Calculated properties

Formula	Space group	Case	Theory	D(E) averaged from about 0.2 eV below to about 0.2 eV above E_F [states/eV per atom]
MgPd₅Al₄ (110)	#123	thickness t = 8.6 Å	DFT (r2SCAN)	0.383
CaMg₅Sn₆ (010)	#12	thickness t = 21.5 Å	hybrid DFT (HSE06)	0.388
TaSn	-	thin (001)-oriented layer, around 11 angstroms thick, outermost tin swapped out for gallium	DFT (r2SCAN)	0.525
AuAg (112̄0)	#187	thickness t = 8.6 Å	DFT (LDA)	0.361